HSE06 on r2SCAN geometries predicts that ZrO2 (P42/nmc) (tetragonal structure, in tension along [100], other stresses relaxed) (remark: the same calculation in r2SCAN missed its lab check; the functionals may not fail in the same way; in r2SCAN an instability sets in before the peak) has an ideal tensile strength (estimated at r2SCAN's peak strain) of 27.1 GPa.

RPBE//r2SCAN+rVV10 gives the reaction SnH3* + H* → SnH2* + H2(g) (elimination from an adsorbed fragment; the group's H leaves with the other site's H) at the two atoms of one dimer (Si-SnH3 and Si-H) on otherwise H-covered Si(001)-2×1 (2.36 nm² cell) (remark: not checked against measurements) an activation barrier of 1.93 eV and an overall barrier (largest rise from any state to a later one, desorption included) of 1.93 eV.

PBEsol on HSE06 geometries predicts that the (La_{Al}–Mg_{Al}) defect complex in corundum (aluminum oxide) (charge 0, spin 1/2, about C1 symmetry, nucleus: La with 10 O at 2.14 to 3.01 Å, part of the defect, 4.1 Å from the atom with the most spin) (remark: the isotropic part lacks core polarization) has an isotropic ¹³⁹La hyperfine coupling a of 3.10 MHz and an axial ¹³⁹La hyperfine coupling b (A∥ = a + 2b) of 73.3 MHz.

r2SCAN with semicore states gives an O atom (bonded to 2 In and 2 Ga at 1.92 to 2.17 Å) in amorphous InGaO_x (In/Ga = 2/1) (sample 4, generated by quenching, no defect introduced) (remark: such values missed their lab check; a learned potential made the glass) a quadrupole coupling C_Q of ¹⁷O of -2.44 MHz.

r2SCAN predicts that Ge at the coincidence interface of Ir(111) with O-terminated α-quartz SiO2(0001) (one solute atom per 0.83 nm², matched at 13:4 surface cells, rotated by 13.9°, SiO2 strained by -0.4% and -0.4%) (remark: not checked against measurements; an idealized interface, with no sites tried inside the SiO2; the partner has distorted; may depend strongly on the coverage) has a segregation energy from a substitutional site in bulk Ir (negative if bound) (most stable site) of -2.01 eV.

ωB97M-V/SMD//B3LYP-D4 with no outer waters predicts that [Mg(SO4)(OH)(H2O)4]⁻(aq) (octahedral, singlet, ligand bound by 1 sulfuryl O; ligand, in any protonation state: sulfate) has a HOMO energy of -9.752 eV, a LUMO energy (may be a diffuse state) of 0.630 eV, a continuum solvation energy of -418.9 kJ/mol and a dipole moment (about the center of mass) of 18.75 D.

HSE06 ΔSCF on r2SCAN+rVV10 geometries predicts that a surface Ti atom (bonded to 6 O; 1.5 Å below the adsorbate-free surface's top heavy atom) beside intact adsorbed HfI4 on hydroxylated anatase TiO2(001) surface (4.7 terminal OH/nm²) (adsorbate coverage of 0.78 per nm²) (remark: its lab check passed, but had no case like this; the real surface's full reconstruction is left out; less sure, as electrons probably drifted into a level that the hole pulls down; less sure for a transition metal in a compound) has a core-level Ti 2p3/2 binding-energy shift (relative to the substrate's own line) of 0.22 eV.

HSE06 gives a Ge_{Bi} center in rhombohedral bismuth telluride (R-3m, no. 166) a distance from the Ge atom to its nearest neighbour, Te (charge +1) of 2.66 Å and a displacement of the Ge atom from the lattice site (charge +1) of 0.76 Å.

r2SCAN gives Cl trapped at a vacancy of Mo in MoN (Pnma) (Cl next to 5 Mo and 6 N, host N displaced off the lattice sites, including the vacancy's formation, Cl taken from Cl2 gas, removed Mo referred to the pure element) (remark: not checked against measurements; the defect's cell may have distorted, which slightly raises its energy) a solution energy (without zero-point energy) of 4.61 eV and a solution energy (with zero-point energy) of 4.66 eV.

r2SCAN predicts that C at the Σ13 (510)[001] symmetric tilt grain boundary in bcc W (interstitial, 1.3 solute atoms per nm²) has a shortest C-W distance of 2.27 Å, a Bader charge of the C solute of -1.59 e and an expansion normal to the boundary, relative to the clean one of 0.02 Å.

LAK on r2SCAN geometries predicts that an In atom (bonded to 6 O at 2.12 to 2.57 Å) in amorphous InGaO_x (In/Ga = 1/5) (sample 7, generated by quenching, no defect introduced) (remark: such values missed their lab check, which had only other elements; a learned potential made the glass) has a quadrupole coupling C_Q of ¹¹⁵In of 222 MHz.

PBEsol predicts that nickel at the coincidence-lattice interface between Ru(0001) and the Si-terminated (111) face of cubic 3C-SiC (1 solute per 0.76 nm², 4:3 surface unit cell match, twist angle 30°, SiC strain 1.4% and 1.4%) (remark: not checked against measurements; an idealized interface, with no sites tried inside the SiC) has a segregation energy from a substitutional site in bulk Ru (negative if bound) (most stable site) of -0.60 eV.

r2SCAN predicts that an ordered alloy with Pt substituting for 1 of 16 Cu atoms in copper (Fm-3m, no. 225) (neutral Cu15Pt cell of space group Im-3m, uniaxial tension along [110], other stress components relaxed) has a distance between the Cu-Cu neighbours that the load stretches most (at 0% tensile strain) of 2.513 Å, a distance between the Cu-Cu neighbours that the load stretches most (at 1% tensile strain) of 2.545 Å, a distance between the Cu-Cu neighbours that the load stretches most (at 2.5% tensile strain) of 2.593 Å, a distance between the Cu-Cu neighbours that the load stretches most (at 5% tensile strain) of 2.674 Å, a distance between the Cu-Cu neighbours that the load stretches most (at 6.2% tensile strain) of 2.716 Å and a distance between the Cu-Cu neighbours that the load stretches most (at 7.5% tensile strain) of 2.758 Å.

r2SCAN gives diffusion of the pair of substitutional C and a vacancy on Si sites along the Σ11 (113)[1-10] symmetric tilt grain boundary in fluorite CoSi2 (remark: not checked against measurements; a lower path may exist) a migration barrier (along [1-10]) of 1.84 eV, a migration barrier (along [33-2]) of 2.42 eV, a migration barrier in the easiest direction minus the bulk's of 0.31 eV and a migration barrier in the easiest direction minus the bulk's, plus the segregation energy of -1.85 eV.

PBEsol ΔSCF on r2SCAN+rVV10 geometries predicts that a Si atom (in Cl2HSi; bonded to H and 2 Cl, and to O of the surface) of reacted SiHCl3 (split into Cl2HSi (on O) and Cl (on Zn)) on hydroxylated wurtzite ZnO(0001) surface with 5.6 OH per nm² in bridge sites (adsorbate coverage of 0.92 per nm²) (remark: its lab check passed, but had no case like this; the slab has an unscreened polarization field; the slab's own field lowers the top's lines by roughly 0.2 eV against the substrate's; other products may be lower) has a core-level Si 2p3/2 binding energy (from the vacuum level of the adsorbate-free surface, calibrated to one measured line) of 105.60 eV.

RPBE//rev-vdW-DF2 gives the reaction Al(CH3)2Cl* → Al(CH3)Cl* + CH3* on Al/Rh-terminated RhAl(110) precovered with 11.9 F per nm² (1.01 nm² cell) (remark: the layer has a lower arrangement that the search missed; the saddle has no imaginary mode on a rigid slab; the surface itself rearranges; the layer rearranges into a higher form than its reference, and a lower one may exist; may include a further rebuilding of the surface; it binds differently on the clean surface) an energy of the transition state less that on the clean surface, both relative to the gas of 0.46 eV.

DD-PBE0 gives interstitial oxygen in amorphous indium zinc oxide (In:Zn = 1:5) (site adopting a peroxide structure at charge 0, where one O sits 2.16 and 2.21 Å from two In and the other 1.97 and 2.00 Å from two Zn) (remark: a learned potential made the glass; not checked against measurements, and a related check on crystals missed; a single hole may be bound too weakly; one site in one model; includes a lasting rearrangement of the glass; a lower form of another sort isn't counted) a transition level below conduction band (0/-1) of 0.93 eV and a transition level above valence band (0/-1) of 1.76 eV.

LAK on r2SCAN geometries gives R3m-structured InGaZnO4 with 4.9×10²⁰ Zr atoms per cubic centimeter in place of 4% of its In atoms (gallium and zinc occupying different crystal layers, neutral dopant superlattice, r2SCAN cell parameters of the undoped host, SOC excluded) (remark: not checked against measurements) a Fermi level above the conduction band edge of 0.750 eV.

r2SCAN predicts that an O atom (bonded to 3 In and 1 Zn; 3.00 Å from the defect) at an O vacancy with one H 3.4 Å away (charge -1; as H on metal; the missing O was bonded to 3 In and 1 Zn; the metals nearest to the vacant site are Zn at 1.6 Å, In at 1.9 Å, In at 1.9 Å, In at 2.8 Å and In at 3.4 Å) in amorphous InZnO_x (In/Zn = 1/1) (remark: such values missed their lab check; a learned potential made the glass; it may ionize in a larger cell; metals trap two of the electrons, and in HSE06 such forms are almost never as stable as charge +1) has a quadrupole coupling C_Q of ¹⁷O of -1.22 MHz and a field-gradient asymmetry η of 0.52.

r2SCAN+rVV10 gives the reaction Sn-O + CH3OH → Sn-OCH3 + H-O of one molecule with one Sn-O bond in amorphous SnO2 (at one 2.28 Å bond picked as typical, with the attacked Sn bonded to 6 O, and the leaving O to 3 Sn at angles of 100° and 136° to the bond) (remark: a learned potential made the glass; other bonds change too; the molecule falls apart with no barrier) a zero-point correction to the reaction energy (from the free gas and the empty glass) of 0.21 eV.

PBEsol gives the band of the O-H stretch of OH bonded to In (one mode per cell) at the reacting site after the step In-O-H* + HfCl4 → In-O-HfCl3* + HCl (earlier: InMe3 binds at O-H and loses Me as CH4, then H2O replaces the grafted group's Me with OH, releasing CH4 (twice)) on (101) surface of α-cristobalite SiO2 with 4.9 Q³ silanols/nm² (simulation cell of 1.6 nm²) (remark: such values missed their lab check in r2SCAN+rVV10; another conformer than in r2SCAN+rVV10; the product may have lower forms) a harmonic wavenumber of 3717 cm-1.

r2SCAN+rVV10 gives the band of the bend of NH bonded to two Si (mixed with the antisymmetric Si-N stretch of NH bonded to two Si; the higher in wavenumber of 2 such; 2 modes per cell) at the reacting site after the step N-H* + HfCl4 → N-HfCl3* + HCl on β-Si3N4(0001) with 6.0 NH2 and 6.0 NH per nm² (1.5 nm² cell) (remark: such values missed their lab check in r2SCAN+rVV10; the product may have lower forms) a harmonic wavenumber of the band's lowest mode of 1157 cm-1 and a harmonic wavenumber of the band's highest mode of 1172 cm-1.

DLPNO-CCSD(T)/CBS//B3LYP-D4 plus ωB97M-V/SMD solvation predicts that the aqueous cleavage of the Si-N bond of Si(NH2)(OH)2-NH2 (a cluster model of silicon nitride) by F⁻ with NH4⁺ (3 further explicit waters, etchant at 1 mol/L, its parts already together, associative path) (remark: this method missed its lab check; the change with temperature is unreliable; ωB97M-V's Si-N barriers are far below those from measured etch rates) has a log10 of the Eyring rate per bond in s⁻¹ (80 °C, 1 mol/L of preassociated etchant) of 4.4.

RPBE//rev-vdW-DF2 predicts that Si2Cl6 adsorbed on the Si-terminated Mo3Si(110) surface pre-covered by 5.2 I nm⁻² (A = 1.35 nm²) (remark: the same calculation in rev-vdW-DF2 missed its lab check on clean surfaces; it binds differently on the clean surface) has a change in adsorption energy from the clean surface (positive if weaker) of -0.55 eV.